{"compound": "antiperovskite Ca₃NSb", "method": "PET-OMAD-S (machine-learned potential)", "polycrystalline shear modulus in the Voigt-Reuss-Hill approximation [GPa]": 53.61, "aggregate Young's modulus Y (VRH) [GPa]": 124.0, "elastic stiffness c11 [GPa]": 131.6, "elastic stiffness c12 [GPa]": 24.61, "elastic stiffness c44 [GPa]": 53.68, "Poisson's ratio νH in the Hill approximation": 0.157}